Computed values

Within SevenNet-0 (machine-learned potential), Zn7Ni in Fm-3m (remark: without LO-TO splitting) is found to have a top optical phonon of 204 cm-1.